Simulation summary

Calculations on D022 TaNi3 (I4/mmm) with r2SCAN yield an enthalpy of formation of -0.3 eV atom⁻¹.

Calculations on LiBeAs (P4/nmm) with HSE06 yield an enthalpy of formation of -0.6 eV atom⁻¹.

Calculations on NiFeAs4 (P2_1/c) with r2SCAN yield an enthalpy of formation of -0.2 eV atom⁻¹.

With r2SCAN, we obtain for Sc4GeS3 (I4/mmm) an enthalpy of formation of -1.9 eV atom⁻¹.

Calculations on MnLaN2 (Pmmn) with r2SCAN yield an enthalpy of formation of -1.1 eV atom⁻¹.

With r²SCAN+rVV10, we obtain for NbLiRb2S4 (Fddd) an enthalpy of formation of -1.4 eV atom⁻¹.

Calculations on RhLa3Se2 (C2/m) with r2SCAN yield an enthalpy of formation of -1.7 eV atom⁻¹.

Calculations on MnCd3Te4 (Pmm2) with HSE06 yield an enthalpy of formation of -0.6 eV atom⁻¹.